Crystal & Symmetry & Functional & Calculated minimum vertical band gap [eV] \\
\hline
Y$_2$S$_2$Se & Immm & HSE06 & 3.176 \\